* Cu10ScSr (P6/mmm), at a pressure of 8 GPa: r2SCAN density of states within about 0.4 eV of the Fermi level 0.447 states/eV per atom
* GeO6Si2 (C2), +1% [100] uniaxial strain: PET-OMat-S (machine-learned potential) (remark: without LO-TO splitting) highest zone-center phonon 1094 cm⁻¹